Crystal & Symmetry & System & Method & Remark & Ballistic quantum conductance at ΔE$_F$ = -0.2 eV [G₀] & Ballistic quantum conductance at ΔE$_F$ = -0.1 eV [G₀] & Ballistic quantum conductance at ΔE$_F$ = +0.1 eV [G₀] & Ballistic quantum conductance at ΔE$_F$ = +0.2 eV [G₀] \\
\hline
TiSi & Pnma & free-standing 1.06 nm diameter [001] nanowire, 30 atoms per repeat, as Ti15Si15, 300 K, current along the wire & r2SCAN & not checked against measurements; magnetic here, unlike the bulk, perhaps spuriously; another spin state competes & 3.14 & 3.04 & 2.67 & 2.98 \\
Os$_2$Al$_3$ intermetallic & I4/mmm, No. 139 & isolated [100] nanowire with a diameter of 1.34 nm, made, 32 atoms per unit cell, composition Al$_{19}$Os$_{13}$, T = 300 K, transport along the wire axis & r2SCAN & not checked against measurements; magnetic here, unlike the bulk, perhaps spuriously; functionals differ widely on its moments; its moments gain little, and may vanish with more k-points & 11.2 & 11.5 & 10.8 & 11.3 \\